Calculated properties

PBEsol on HSE06 geometries run on alpha-quartz SiO2, Zn at the Si position (ZnSi), charge -1, spin 1/2, about C2 symmetry, nucleus: O with 2 Si at 1.60 to 1.62 Å, 2.59 Å from the atom with the most spin, mean of 2 alike finished: isotropic hyperfine interaction with the oxygen-17 nucleus = -6.22 MHz, ¹⁷O dipolar hyperfine coupling T (A∥ = a_iso + 2T) = -2.44 MHz, ¹⁷O NQCC = -4.97 MHz, Voronoi atomic spin population ρ = 0.015 electrons
PBEsol on HSE06 geometries run on monoclinic HfO2, O–O defect pair (O_{i}–O_{i}), charge +1, spin 1/2, about C1 symmetry, nucleus: O with 3 Hf at 2.05 to 2.11 Å and 1 O at 2.25 Å, 2.25 Å from the atom with the most spin finished: isotropic hyperfine interaction with the oxygen-17 nucleus = -18.8 MHz, ¹⁷O dipolar hyperfine coupling T (A∥ = a_iso + 2T) = -20.5 MHz, ¹⁷O NQCC = 1.18 MHz, Voronoi atomic spin population ρ = 0.127 electrons